{"compound": "orthorhombic Cu1 Lu2 Pd1", "space_group": "Pmc2_1", "method": "HSE06", "cell volume per atom [Å^3/atom]": 21.0}